At the DFT-PBEsol level, the (100) surface of WGeSi in Ibam, #72 (film thickness 8.0 Å) shows a surface energy of 2.20 J/m2.
According to PBE+D3(BJ), the (100) surface of In5P2As2Sb in Imm2, #44 (film thickness 6.6 Å) has a surface energy of 0.69 J/m2.
At the DFT-PBEsol level, the (10-10) surface of YGaPb in P-62m, #189 (film thickness 6.6 Å) shows a surface energy of 0.88 J/m2.
According to DFT-PBEsol, the (11-20) surface of sodium lanthanum oxide in R-3m, #166 (film thickness 7.3 Å) has a surface energy of 1.01 J/m2.
According to revPBE, the (100) surface of orthorhombic nickel germanide in Pnma, #62 (film thickness 8.1 Å) (remark: doubtful: it includes the strain energy of another functional's geometry) has a surface energy of 1.51 J/m2.
At the DFT-PBE level, the (010) surface of Ge5STe4 in Cm, #8 (film thickness 6.1 Å) (remark: doubtful: it includes the strain energy of another functional's geometry) shows a surface energy of 0.30 J/m2.
According to DFT (LDA), the (010) surface of FeNiSi2 in Pmn2_1, #31 (film thickness 10.6 Å) (remark: doubtful: it includes the strain energy of another functional's geometry) has a surface energy of 3.44 J/m2.
According to PET-OMat-S (machine-learned potential), the (0001) surface of ilmenite-type lithium niobate (film thickness 9.4 Å) has a surface energy of 0.23 J/m2.
According to DFT-PBEsol, the (11-20) surface of InGaP2 in P3m1, #156 (film thickness 8.1 Å) (remark: doubtful: it includes the strain energy of another functional's geometry) has a surface energy of 0.63 J/m2.
According to MS2, the (010) surface of PbGeSSe in Pmn2_1, #31 (film thickness 11.5 Å) (remark: doubtful: it includes the strain energy of another functional's geometry) has a surface energy of 0.14 J/m2.
According to DFT-PBEsol, the (11-20) surface of MoP in P-6m2 (4.8 Å film) has a surface energy of 2.55 J/m2.
At the DFT-PBEsol level, the (11-20) surface of NaInSe2 in R-3m (5.9 Å film) shows a surface energy of 0.49 J/m2.
At the SevenNet-0 (machine-learned potential) level, the (110) surface of zinc-blende CdSe in F-43m (6.5 Å film) shows a surface energy of 0.29 J/m2.
According to DFT-PBE, the (100) surface of Pt2GeSi in Pmn2_1, #31 (film thickness 5.5 Å) has a surface energy of 1.22 J/m2.
At the PET-OMat-S+D3(BJ) (machine-learned potential) level, the (100) surface of Hf4CP4 in I4/mmm (9.1 Å film) shows a surface energy of 0.97 J/m2.
At the DFT-PBE level, the (11-20) surface of In5P4As in R3m, #160 (film thickness 8.5 Å) shows a surface energy of 0.53 J/m2.